DFT results

With r2SCAN+D3(BJ), we obtain for In2Ga2Te5Se [Cm] a volume of 31.2 Å³/atom.